* 2H-MoS₂ (P63/mmc) with 12.5% of the Mo atoms replaced by Ta (2.3×10²¹ cm⁻³), bulk layered crystal, periodic array of neutral dopants, at the undoped r2SCAN+rVV10 lattice, no spin-orbit coupling: LAK on r²SCAN+rVV10 geometries (remark: not checked against measurements) depth of the Fermi level below the VBM (pristine host, same hole density, compensating jellium) 0.716 eV
* otherwise H-saturated Si(001)(2×1), reaction SiH2Cl* + H* → SiH2* + HCl(g) (elimination from an adsorbed fragment; the group's Cl leaves with the other site's H) at the two atoms of one dimer (Ge-SiH2Cl and Ge-H), 2.36 nm² cell: transition-state theory on HSE06-D3(BJ)//r²SCAN+rVV10 (remark: not checked against measurements; a lower path may exist) lg(k/s⁻¹), path start → TS, at 400 °C -7.2, lg(k/s⁻¹), path start → TS, at 600 °C -2.4, lg(k/s⁻¹), path start → TS, at 800 °C 0.6, lg(k/s⁻¹), path start → TS, at 1000 °C 2.7
* gas-phase dissociative electron attachment e⁻ + SiF2(OSiMe3) → SiF(OSiMe3) + F⁻: PBE0-D3(BJ)//ωB97X-D3(BJ) (remark: not checked against measurements) thermodynamic energy threshold E_thr at 0 K 1.37 eV
* the intrinsic stacking fault on (111) in a random fcc Ir0.25Rh0.75 alloy, without segregation: r2SCAN (remark: this method missed its lab check) SFE 282 mJ/m²
* Mn single atom + 2 V_Se2 (adjacent columns) in free-standing 1H-WSe₂ monolayer: RPBE on r²SCAN+rVV10 geometries (remark: not checked against measurements; assumes that the spin changes freely; leaving the opening costs more) ΔE‡ for passage through the sheet, relative to the landing site 1.34 eV, ΔE‡ for passage through the sheet from the most stable site 1.12 eV
* AlMe2Cl adsorbed on bare β-Ga2O3(010), coverage 0.73 per nm², intact: ωB97M-V//r²SCAN+rVV10 (remark: not checked against measurements; the surface is metastable, as it has a lower form; at best metastable, as a reacted form is lower in r2SCAN+rVV10) adsorption energy relative to ½ [AlMe2Cl]2 -2.43 eV
* borosilicate glass (Si₃₀B₈O₇₂ model, Si:B = 15:4), reaction B-O + NH3 → B-NH2 + H-O of one molecule with one B-O bond, at one 1.36 Å bond picked as typical, with the attacked B bonded to 3 O, and the leaving O to 1 B and 1 Si at an angle of 125° to the bond: r²SCAN+rVV10 (remark: the glass is a bond-switching model) ΔZPE of the pre-reaction complex (vs. free molecule + bare glass) 0.15 eV, zero-point energy (ZPE) contribution to the transition state energy, referenced to the isolated molecule and the empty glass -0.01 eV, ZPE-corrected minus uncorrected reaction energy (both measured from the free gas and the empty glass) 0.06 eV
* an isolated pair of neutral N and Kr atoms, lowest electronic state found, classical scattering by the repulsive part of the potential, by centre-of-mass energy: scalar-relativistic ωB97M-V (remark: not checked against measurements) σm at 100 eV 2.60 Å², σm at 300 eV 1.51 Å², σm at 1000 eV 0.688 Å², σm at 3000 eV 0.300 Å²
* 3C-silicon carbide (space group F4̄3m, cubic), gallium-on-silicon substitution, in its lowest form at each charge: DD-r²SCAN (remark: not checked against measurements) (-1/0) level relative to the valence band maximum 0.45 eV, pressure coefficient of ε(0/-1) − EV 1 meV/GPa, pressure coefficient of EC − ε(0/-1) -3 meV/GPa [experiment: SiC (3C, F-43m): defect level above the valence band 0.344 eV (for Ga, 300 K, acceptor)]
* TiN(111) with a full monolayer of O at the next-layer N lattice sites and 1/3 ML H bonded to O, bis(cyclopentadienyl)ruthenium adsorbed, 0.93 nm² cell, gas at 10 Pa: transition-state theory on r²SCAN+rVV10 (remark: not checked against measurements) log10 of the equilibrium site occupancy (fraction of sites) by the intact molecule at 250 °C, neglecting reactions -4.3
* wurtzite gallium nitride, hydrogen-on-nitrogen substitution: r²SCAN with HSE06 band edges zero-phonon line for hole capture in charge state 0 2.00 eV, reorganisation energy λ for hole capture by a centre of charge 0 0.92 eV, PL FWHM (300 K, hole capture, initial charge 0) 0.63 eV
* an extra Mg atom in fluorosilicate glass (SiOF) with 7% F, Fermi level at mid-gap: r²SCAN+rVV10 on r²SCAN geometries (remark: not checked against measurements; the glass is a bond-switching model) thermodynamically stable charge state 2 e
* gaseous CH2Cl2, name: dichloromethane: ωB97X-D3(BJ) C–H distance (center to ligand) 1.085 Å, C–Cl distance (center to ligand) 1.764 Å, bond angle ∠(Cl–C–Cl) 112 °, Cl-C-H bond angle 108 °, bond angle ∠(H–C–H) 111 °
* the gas-phase ion-pair formation e⁻ + SnCl2(OH2) → SnCl(OH2)⁺ + Cl⁻ + e⁻: PBE0-D3(BJ)//ωB97X-D3(BJ) (remark: not checked against measurements) thermodynamic energy threshold E_thr at 0 K 6.95 eV
* amorphous MoO₃ with an OH density of 4.1 nm⁻², as a model of native Mo oxide, reaction O-H* + MoO2Cl2 → O-MoO2Cl* + HCl at a full inhibitor layer of aniline (bound by aniline + OH* → C6H6N* + H2O; 2.7 per nm²), less one molecule per cell,, 1.46 nm² cell: r²SCAN+rVV10 (remark: not checked against measurements; one patch of a glass that a learned potential made) overall reaction energy, separated reactants to separated products -0.23 eV
* Ca single atom + 2 V_S2 (adjacent columns) in free-standing 1H-MoS₂ monolayer, at the transition state for passing through: r²SCAN+rVV10 distortion energy of the sheet 2.42 eV
* an isolated pair of neutral Pt and Bi atoms, lowest electronic state found, head-on collision, by centre-of-mass energy: scalar-relativistic LDA (remark: not checked against measurements) distance of closest approach r0 at E = 300 eV 1.059 Å, distance of closest approach r0 at E = 1000 eV 0.805 Å, distance of closest approach r0 at E = 3000 eV 0.604 Å
* Mo(110) with half a monolayer of O adsorbed at three-fold hollows in a (2×1) pattern, O atom (bonded to S, and to Mo of the surface) of intact adsorbed MeSO3H, coverage 0.89 per nm²: RPBE ΔSCF on r²SCAN+rVV10 geometries (remark: not checked against measurements; at best metastable, as a reacted form is lower) core-level O 1s binding-energy shift (relative to O bonded to S in gaseous MeSO3H, after adding the adsorbate-free surface's work function) -1.29 eV
* two-atom system of uncharged He and Ti in free space, lowest electronic state found, relative to the separate atoms: scalar-relativistic Hartree-Fock (remark: not checked against measurements) two-body interaction energy at 0.6 Å separation 78.33 eV, two-body interaction energy at 0.7 Å separation 50.47 eV, two-body interaction energy at 0.8 Å separation 33.91 eV, two-body interaction energy at 0.9 Å separation 23.02 eV, two-body interaction energy at 1 Å separation 15.55 eV, two-body interaction energy at 1.1 Å separation 10.46 eV
* a free-standing (001) film of 8 cation layers cut from monoclinic (P21/c) ZrO2, in-plane lattice relaxed, with areas as cut, bare: PBEsol on r²SCAN+rVV10 geometries (remark: not checked against measurements) specific surface energy (mean of both faces) 1.4 J/m², energy measured from that of the bulk P21/c monoclinic structure 294.1 meV per cation, absolute value of the vacuum-level discontinuity across the film 0.00 eV
* Cl-adsorbed InP(110) (θ = 5.4 Cl/nm², initially adsorbate-free surface), removal of one surface atom as InCl3(g), 1.47 nm² cell: HSE06//r²SCAN+rVV10 (remark: not checked against measurements; a rebuilt layer, which a real surface needn't reach; an upper bound) ΔE_removal at the most favorable site found, with any ligands drawn from the surface 2.44 eV
* B2 LuMg (space group Pm3̄m, cubic), r2SCAN structure: LAK ρ₀λ figure of merit in the constant-mean-free-path approximation 11.5 ×10⁻¹⁶ Ω m²
* (213̄2) twin-matrix interface in HCP titanium: r²SCAN + Landauer transport (remark: this method missed its lab check) specific resistance 2.71 fΩ m², ⟨R⟩, average electron reflection probability 62.3 %, Landauer conductance per unit area 0.2300 ×10¹⁵ S/m²
* gas-phase reaction Si(CH3)3(N(CH3)2) + Si(NH2)4 → Si(CH3)3(NH2) + Si(NH2)3(N(CH3)2), second reactant: a molecular model of an amino group; surface modeled: silicon nitride: r²SCAN-D4//ωB97X-D3(BJ) (remark: not checked against measurements) singlet TS enthalpy at 298 K with respect to the isolated reactants (step 1 of 2) 109.5 kJ mol⁻¹